First-principles data

crystal, case, theory, remark, E − E_polar at -2 V/nm [meV per 5-atom cell], E − E_polar at -1 V/nm [meV per 5-atom cell], E − E_polar at -0.4 V/nm [meV per 5-atom cell], E − E_polar at 0 V/nm [meV per 5-atom cell], E − E_polar at 0.4 V/nm [meV per 5-atom cell], E − E_polar at 1 V/nm [meV per 5-atom cell]
α-In2Se3-type monolayer of Ga2S3 at the transition state of uniform reversal with its dipole like the polar form's, "the polar form is taken with its fourfold metal below and sixfold above, in an applied vertical field D/ε0, positive upward, atoms held fixed", r2SCAN+rVV10, not checked against measurements, 108.61, 100.48, 95.59, 92.32, 89.05, 84.13